Calculated properties

Li2TlSbBr6 (space group R-3)
functional: optB88-vdW
remark: doubtful
electron effective mass: 0.66 m_0

Te4Sb3AsCl4 (space group Cm)
functional: rVV10
remark: doubtful
electron effective mass: 0.28 m_0

KCsS2 (space group Imm2)
functional: r2SCAN meta-GGA
electron effective mass: 0.72 m_0

La2SrSnO6 (space group R-3)
functional: DFT-LDA
electron effective mass: 0.49 m_0

GaY4As5 (space group Imm2)
functional: AM05
electron effective mass: 0.35 m_0

MgCdPb4S2Se4 (space group Cm)
functional: HLE17
electron effective mass: 0.28 m_0

Na6OS2 (space group P-3m1)
functional: HSE06 hybrid DFT
electron effective mass: 0.29 m_0

TiSiO4 (space group Pmc21)
functional: GGA-PBEsol
electron effective mass: 1.70 m_0

PbTl2HgBr4 (space group C2/m)
functional: DFT-LDA
electron effective mass: 0.32 m_0

Cd5Be3S8 (space group R3m)
functional: r2SCAN meta-GGA
electron effective mass: 0.23 m_0

BaZn2MgSi2O8 (space group P-3)
functional: r2SCAN meta-GGA
electron effective mass: 0.40 m_0

InGa2Al2P5 (space group I-4m2)
functional: TASK
electron effective mass: 0.33 m_0

BaMnSO (space group P21/m)
functional: vdW-DF-C09
electron effective mass: 0.97 m_0

GeSi9 (space group R3m)
functional: GFN1-xTB (tight binding)
electron effective mass: 0.36 m_0

Al2Ga2ScN5 (space group R3m)
functional: HSE06 hybrid DFT
electron effective mass: 0.25 m_0

Ga2BAlN3P (space group Pm)
functional: HSE06 hybrid DFT
electron effective mass: 0.27 m_0

ScLaNa2Te4 (space group P2/m)
functional: GGA-PBEsol
remark: doubtful
electron effective mass: 0.55 m_0

Si3Ge3N8 (space group Cc)
functional: DFT-LDA
electron effective mass: 0.45 m_0

Al4Ga3As7 (space group I-4m2)
functional: GGA-PBEsol
electron effective mass: 0.08 m_0

Be4CdS2Se3 (space group Imm2)
functional: r2SCAN meta-GGA
electron effective mass: 0.45 m_0

Au2CdHfSe2Te2 (space group Fmm2)
functional: r²SCAN+D3(BJ)
electron effective mass: 0.51 m_0

Ga5NP3As (space group Imm2)
functional: GGA-PBEsol
electron effective mass: 0.07 m_0

Cu2LuLaO2Se2 (space group P4mm)
functional: WC
electron effective mass: 0.20 m_0

BiZn3Ca3P2H3 (space group R3)
functional: PBEsol+D3
electron effective mass: 0.44 m_0

SnGeTi2O6 (space group Pm)
functional: rVV10
remark: doubtful
electron effective mass: 2.78 m_0

PbBeN2 (space group I-42d)
functional: GGA-PBEsol
remark: doubtful: the gap is so narrow that the bands may be inverted
electron effective mass: 0.05 m_0

SnZnTeO6 (space group P312)
functional: SCAN+rVV10
electron effective mass: 0.25 m_0

ZnCdMg2S4 (space group I-42m)
functional: PBEsol+D3(BJ)+U
electron effective mass: 0.21 m_0

Sr2BaO3 (space group P-3m1)
functional: r2SCAN meta-GGA
electron effective mass: 0.54 m_0

YSc2In2N5 (space group Imm2)
functional: GGA-PBEsol
electron effective mass: 0.79 m_0

AlGa4AgS8 (space group P-42m)
functional: TM
remark: doubtful: the cell isn't fully relaxed
electron effective mass: 0.26 m_0

Cd2AsI (space group I-42d)
functional: r2SCAN meta-GGA
electron effective mass: 0.11 m_0